{"formula": "In5AlP6 (indium aluminum phosphide)", "sg": "P3m1", "xc": "TASK", "conduction-band effective mass [mₑ]": 0.16}
{"formula": "Sn4SSeTe2", "sg": "R-3m", "case": "at 1.5 GPa", "xc": "AM05", "volume [Å3/atom]": 27.2}
{"formula": "intermetallic Nb3W5", "sg": "I-4m2", "xc": "PET-OMAD-S (machine-learned potential)", "bulk elastic modulus [GPa]": 237}
{"formula": "intermetallic HfZn5", "sg": "Cmmm", "xc": "HSE06", "computed band-gap energy [eV]": 0.00}
{"formula": "LaNiON", "sg": "Pmmm", "xc": "GAM", "remark": "doubtful: it includes the strain energy of another functional's geometry", "ΔE_mix vs. P4/mmm LaNiO2 and P4/mmm LaNiN2 [meV per atom]": -20.90}
{"formula": "intermetallic Sr2Ni2In3Sn3", "sg": "C2", "xc": "HSE06", "computed band-gap energy [eV]": 0.00}
{"formula": "TaRhCo", "sg": "P63/mmc", "xc": "PBEsol+DMFT", "highest long-lived on-site d-electron moment in the paramagnetic (PM) phase [μ_B]": 0.236, "highest instantaneous on-site magnetic moment of the d electrons [μ_B]": 1.423, "quasiparticle mass enhancement factor m*/m_b": 1.277}
{"formula": "NbGe (niobium germanide)", "sg": "P213", "xc": "GGA-PBEsol", "volume [Å3/atom]": 16.6}
{"formula": "MnGe4S2Se3", "sg": "R3m", "xc": "r²SCAN", "remark": "not the ground state", "largest atomic spin magnetic moment [μ_B]": 4.428}
{"formula": "intermetallic TiPt4Al3", "sg": "P4/mmm", "xc": "PET-OMat-S (machine-learned potential)", "VRH shear modulus G [GPa]": 47.05, "Hill Young's modulus E_H [GPa]": 129.9, "second-order elastic constant C11 [GPa]": 272.7, "second-order elastic constant C12 [GPa]": 124.6, "second-order elastic constant C13 [GPa]": 128.2, "second-order elastic constant C33 [GPa]": 323.8}
{"formula": "ZrSn2S4Se2", "sg": "Cm", "xc": "r2SCAN+rVV10", "lattice constant a [angstrom]": 13.68, "b [angstrom]": 3.719, "lattice parameter c [angstrom]": 8.970, "ρ [g/cm3]": 4.646, "⟨d_NN⟩ [angstrom]": 2.579, "∠(a, c) of the conventional cell [degrees]": 105.5}
{"formula": "intermetallic Ti2RuRh", "sg": "Fm-3m", "xc": "r²SCAN", "enthalpy of formation [eV per atom]": -0.80}
{"formula": "SnGe3Si", "sg": "Imm2", "xc": "SOGGA", "computed band-gap energy [eV]": 0.00}
{"formula": "CoGaGe (cobalt gallium germanide)", "sg": "F-43m", "xc": "HSE06", "mean density of states in a window of roughly ±0.2 eV centred on E_F [states/eV per atom]": 0.450, "mean Fermi speed [10⁵ m/s]": 8.542, "VRH shear modulus G [GPa]": 44.39, "Hill Young's modulus E_H [GPa]": 120.7, "second-order elastic constant C11 [GPa]": 196.5, "second-order elastic constant C12 [GPa]": 117.4}
{"formula": "PbSe2", "sg": "I4/mcm", "case": "+1.5% biaxial strain in the (001) plane, other dimensions held", "xc": "r²SCAN", "E_strain [meV per atom]": 4.698, "average of the two in-plane principal stresses (tension taken as positive) [GPa]": 1.788}
{"formula": "phosphorus (P)", "sg": "Amm2", "case": "+1% equibiaxial strain in (001)", "xc": "r2SCAN+D3(BJ)", "lattice constant a [angstrom]": 3.273, "b [angstrom]": 10.04, "lattice parameter c [angstrom]": 7.803, "ρ [g/cm3]": 2.407, "⟨d_NN⟩ [angstrom]": 2.176, "shortest P nearest-neighbour distance [angstrom]": 2.141, "lab value": "unstrained P (yellow (white) phosphorus, I-43m): density 1.82 g/cm³ (293 K)"}
{"formula": "Ca2STe", "sg": "R-3m", "xc": "LDA", "volume [Å3/atom]": 25.5}
{"formula": "TiCr2SiC4", "sg": "P3m1", "xc": "HSE06", "enthalpy of formation [eV per atom]": 0.42}
{"formula": "Ge4SnSSe4", "sg": "R3m", "case": "uniaxially strained by +0.75% along [1-100]", "xc": "GGA-PBEsol", "minimum optical phonon frequency ω_min at the Γ point (imaginary modes negative) [cm⁻¹]": 44.75}
{"formula": "intermetallic WAl", "sg": "P4/nmm", "xc": "GGA-PBEsol", "bulk elastic modulus [GPa]": 196}
{"formula": "calcium selenate (CaSeO4)", "sg": "I41/amd", "xc": "GGA-PBEsol", "remark": "doubtful", "m_h* (harmonic average over directions) [mₑ]": 3.383}
{"formula": "intermetallic Mg2Sc2Pd", "sg": "I4/mmm", "xc": "PET-OMAD-S (machine-learned potential)", "remark": "without LO-TO splitting", "highest Γ-point phonon frequency [cm⁻¹]": 252}
{"formula": "yttrium orthoaluminate (YAlO3)", "sg": "P3m1", "case": "-1% equibiaxial strain in (0001)", "xc": "GAM", "E_strain [meV per atom]": 2.522, "average of the two in-plane principal stresses (tension taken as positive) [GPa]": -3.119}
{"formula": "Sn3Pb3S2Se4", "sg": "C2", "xc": "SOGGA", "volume [Å3/atom]": 26.0}